{"formula": "Si-doped antipolar orthorhombic Pbca ZrO2 with 6.25% of the cation sites occupied by Si", "case": "clamped to the polar phase's (111) plane at 0% biaxial strain, in its own lowest orientation, one quasi-random Zr30Si2O64 cell", "xc": "HSE06 on r2SCAN+rVV10 geometries", "remark": "not checked against measurements", "highest occupied level relative to that of the polar Pca2_1 film, aligned at the anions [eV]": 0.05, "conduction band edge relative to that of the polar Pca21 film, with levels aligned at the anions [eV]": -0.27}
{"formula": "amorphous indium-zinc oxide with a cation ratio of In:Zn = 1:2", "xc": "r2SCAN", "remark": "a learned potential made the glass", "percentage of O atoms with coordination number 3 [%]": 11, "percentage of O atoms with coordination number 4 [%]": 85, "percentage of O atoms with coordination number 5 [%]": 4}